First-principles data

LDA predicts that Br substituting for Te in Pt2Se3Te (Pm) (1/4 substitution) has a DOS near EF (about ±0.4 eV) of 0.359 states/eV per atom.
Experimentally, ThN (Fm-3m) has a work function of 3.1 eV. HISS gives the (001) surface plane of rock-salt thorium mononitride (d_slab = 15.4 Å) a workfunction of 2.32 eV.
SG4 predicts that BeZnCd2SeTe3 (Cm) has a mean atomic volume of 27.8 Å³ per atom.
AM05 gives InGa2Te4 (I-4) a DOS near EF (about ±0.4 eV) of 0.492 states/eV per atom.
GGA-PBEsol predicts that HfPdSi (hafnium palladium silicide) (P31m) has a DOS near EF (about ±0.4 eV) of 0.430 states/eV per atom.
LDA predicts that the (11-20) surface plane of LiBaAlF6 (lithium barium aluminum fluoride) (P312) (d_slab = 10.3 Å) has a VBM depth below vacuum of 8.19 eV.
HSE predicts that the (11-20) surface plane of NiGeO3 (R-3) (d_slab = 7.4 Å) has a surface formation energy of 1.48 J/m2.
vdW-DF-cx gives the (110) surface plane of InCu3O2 (indium copper oxide) (Cmce) (d_slab = 4.6 Å) (remark: doubtful: it includes the strain energy of another functional's geometry) a surface formation energy of 0.67 J/m2.
r²SCAN predicts that Fe substituting for Cu in wurtz-stannite Cu2HgSiSe4 (1/8 substitution) has a length of lattice vector a of 8.060 Å, a b-axis lattice constant of 6.821 Å, a cell parameter along the c axis of 6.597 Å, an average nearest-neighbor distance at the 4-coordinate dopant site of 2.438 Å and a change in average atomic volume of 0.632 %.
optB86b-vdW predicts that the (110) surface of Mn2TiS4 (C2/m) (9.4 Å film) has a theoretical bandgap energy of 0.00 eV.
r²SCAN gives Au substituting for Zn in Zr4ZnInC2 (zirconium zinc indium carbide) (P-6m2) (1/4 substitution) a substitution energy E_sub of -0.76 eV.
optB88-vdW gives the (110) surface plane of CsAuC2 (cesium gold carbide) (P4/mmm) (d_slab = 16.7 Å) (remark: doubtful: it includes the strain energy of another functional's geometry) a surface formation energy of 0.23 J/m2.
PET-OMAD-S (machine-learned potential) predicts that intermetallic Y2Pd2Au (P4/mbm) has a lowest zone-center optical phonon frequency (negative if imaginary) of 48.54 cm⁻¹.
vdW-DF-cx predicts that a neutral missing Co atom in BaFeCoP2 (barium iron cobalt phosphide) (I-4m2) (25-site supercell, all Δμ = 0 relative to the elemental phases) (remark: doubtful: it includes the strain energy of another functional's geometry) has an E_form of 1.94 eV.
HSE gives Si substituting for C in Nb2CN (P-6m2) (1/8 substitution) a substitution energy E_sub of 4.22 eV.
HSE gives the (010) surface plane of intermetallic Ag5Cu (Amm2) (d_slab = 8.4 Å) a workfunction of 4.07 eV.